Cr1 Hf1 N2 (P4/mmm, #123)
functional: GGA-PBE
magnetic moment: 0.72 μ_B/atom

Al1 V1 (P-6m2, #187)
functional: DFT-LDA
calculated band gap: 0.00 eV

Ge1 O6 Si1 Sn1 (P1, #1), -3% biaxial strain in the (001) plane
functional: GGA-PBE
remark: doubtful
directionally averaged hole effective mass (harmonic mean): 4.901 m0

Sn3Si7 (R3m)
functional: GGA-PBEsol
unit cell dimension a: 4.077 Å
unit-cell parameter c: 50.12 Å
mass density: 3.817 g/cm^3
average distance from each atom to its closest neighbor: 2.456 Å
distance from tin to the closest atom in its first coordination shell: 2.539 Å
distance from tin to the furthest atom in its first coordination sphere: 2.599 Å

cubic Rb3Bi (Fm-3m, #225)
functional: DFT-LDA
mean atomic volume: 41.0 A^3/atom

Al1 Bi2 Ga1 O6 (R3, #146)
functional: MACE-MPA-0 (machine-learned potential)
remark: without LO-TO splitting
highest optical phonon frequency at Γ: 647 1/cm

K1 O6 Sc1 Sn2 (Amm2, #38)
functional: DFT-LDA
enthalpy of formation: -2.18 eV atom⁻¹

CdGe2SnO5 (P3m1)
functional: DFT-LDA
remark: doubtful: it relaxed to a cell whose proportions differ from the given one's by over 8%
average DOS within approximately ±0.2 eV of the Fermi level: 0.084 states/eV per atom